Calculated properties

compound; space group; case; method; result
MgVRu2; P4/mmm, tetragonal; (110) facet, 4.2 Å thick film; hybrid DFT (HSE06); work function 4.50 eV
AcLaS4; Cm, monoclinic; (010) facet, 5.2 Å thick film; v2-sregTM; electron affinity 2.50 eV